First-principles data

According to r2SCAN, static, by perturbation theory, Ag3Pb2Cl7 (space group Cm) has a static powder d_eff of 1.26 pm/V and a largest static nonlinear optical coefficient d for parallel polarisations of 2.34 pm/V.